DFT results

HSE06 gives Cd3 Ga1 In2 P3 Se3 in Cm a mass density of 5.119 g/cm^3, a nearest-neighbor distance averaged over all atoms of 2.509 angstrom, a cell length a of 7.207 angstrom, a cell length b of 12.49 angstrom, a unit-cell parameter c of 7.367 angstrom and a ∠(a, c) of the conventional cell of 109.0 deg.
r2SCAN gives Al1 As3 Ga2 in Cmc21 an electron effective mass m* of 0.12 m_0.
r2SCAN gives Hf1 O8 Sn3 in C222 a formation energy from the elements of -2.27 eV per atom.
r2SCAN+SOC gives C1 Ga1 Hf2 in R-3m a formation energy from the elements of -0.85 eV per atom.
PBEsol predicts that Cu1 Mo1 in P4/mmm has a DOS near E_F (about ±0.2 eV) of 0.694 states/eV per atom, a mean Fermi speed of 5.774 10⁵ m/s, an isotropic shear modulus μ (Hill approximation) of 62.25 GPa, a Young's modulus (Voigt–Reuss–Hill average) of 170.8 GPa, an elastic constant C11 of 385.6 GPa and an elastic constant C12 of 133.0 GPa.
AM05 predicts that Ba2ScO4 in I4/mmm has a formation energy from the elements of -2.98 eV per atom.
HSE06 predicts that Co1 In2 Ni1 Sb2 in R3m (-1% (10-10) biaxial strain) has a cell volume per atom of 19.2 A^3/atom.
PBEsol gives Ag1 Br1 Fr2 I5 Lu1 in I4mm a formation energy from the elements of -1.41 eV per atom.
r2SCAN gives Cd1 Mg1 S1 Se1 in R3m (-1.5% (0001) biaxial strain) an energy difference ΔE with respect to the unstrained lattice of 3.475 meV per atom and a mean in-plane normal stress in the tension-positive convention of -1.460 GPa.
SevenNet-0 (machine-learned potential) gives Cr1 Ir10 Ta1 in C2/m an incompressibility of 311 GPa.
PET-OMat-S (machine-learned potential) gives Be1 S2 Zn1 in P-4m2 a formation energy from the elements of -0.92 eV per atom.
In the lab, SnS (α, orthorhombic) shows a smallest direct gap of 1.3 eV. HSE06 predicts that SnS (tin monosulfide) in P3m1 has a computed direct band gap of 1.835 eV.
LDA gives CrB4 (chromium tetraboride) in Pnnm a DOS near E_F (about ±0.4 eV) of 0.125 states/eV per atom.
PET-OMAD-S (machine-learned potential) predicts that Ta5 V2 in R-3m (remark: without LO-TO splitting) has a highest-frequency Γ mode without LO–TO splitting of 202 cm-1.
LDA gives Al2 Ru3 Ti1 in Cmmm a computed E_gap of 0.00 eV.
r2SCAN gives Cd2 Mg1 Se4 Zn1 in R3m a hole effective mass m_h* harmonically averaged over directions of 0.354 m_0.